{"compound": "HfMoN2", "space_group": "P63/mmc", "system": "at 4 GPa", "method": "DFT-PBEsol", "a-axis lattice constant [Å]": 2.927, "cell parameter along the c axis [Å]": 11.46, "density ρ [g/cc]": 11.81, "mean nearest-neighbor separation [Å]": 2.196, "⟨dNN⟩ (Hf site, 6-fold coordination) [Å]": 2.255}
{"compound": "ordered Hg0.5Zn0.5Se0.5Te0.5", "space_group": "R3m, No. 160", "method": "MACE-MPA-0 (machine-learned potential)", "remark": "without LO-TO splitting", "ω_max(Γ) [cm⁻¹]": 183}
{"compound": "ZnBi2Te4", "system": "sheet, +2.4% biaxial strain in its plane", "method": "DFT-PBE", "CBM depth below vacuum [eV]": 4.65}
{"compound": "VMnP", "space_group": "P4/nmm", "method": "DFT-r2SCAN", "remark": "doubtful", "total magnetic moment per atom [μB per atom]": 0.32}
{"compound": "FeBiO2S", "space_group": "P4mm, No. 99", "method": "AM05", "remark": "not the ground state", "highest spin moment of any atom [μ_B]": 3.790}
{"compound": "Ta3HfSi4", "space_group": "Pmm2, No. 25", "system": "at 10 gigapascals", "method": "DFT-PBE", "volume per atom [Å³ per atom]": 15.6}
{"compound": "ordered Ta0.5Nb0.5As0.5P0.5", "space_group": "Imm2, No. 44", "system": "-1% uniaxial strain parallel to [100]", "method": "DFT-PBE", "mean density of states in a window of roughly ±0.2 eV centred on EF [states/eV per atom]": 0.150, "mean Fermi speed [10⁵ m/s]": 3.385, "E(ε) − E(0) [meV/atom]": 1.245, "axial stress under uniaxial loading (tensile positive) [GPa]": -2.294}
{"compound": "Ba4Ti2PtO10", "space_group": "Cmce", "system": "+2% uniaxial strain along [010]", "method": "DFT-PBEsol", "E(ε) − E(0) [meV/atom]": 2.065, "axial stress under uniaxial loading (tensile positive) [GPa]": 2.229}
{"compound": "ordered SnS0.5Se1.5", "space_group": "C2, No. 5", "method": "DFT-PBEsol", "volume per atom [Å³ per atom]": 29.6}
{"compound": "Al2Sc5P7", "space_group": "C2/m, No. 12", "system": "under biaxial strain of -2% in the (010) plane", "method": "vdW-DF-cx", "mean density of states in a window of roughly ±0.4 eV centred on EF [states/eV per atom]": 0.160, "E(ε) − E(0) [meV/atom]": 11.89, "mean biaxial stress (tension positive) [GPa]": -5.598}
{"compound": "Al2PAs", "space_group": "R3m", "method": "GFN1-xTB (tight binding)", "elastic stiffness constant C44 [GPa]": 29.44, "Poisson's ratio (Voigt–Reuss–Hill average)": 0.290, "empirical Vickers hardness estimate [GPa]": 5.070, "aggregate compressional wave velocity VP [km/s]": 6.057, "polycrystalline transverse sound velocity [km/s]": 3.294, "θD^el [K]": 393.8}
{"compound": "Ga2Co3Fe3C", "space_group": "P4mm, No. 99", "system": "at 6 gigapascals", "method": "PET-OMat-S (machine-learned potential)", "volume per atom [Å³ per atom]": 10.8}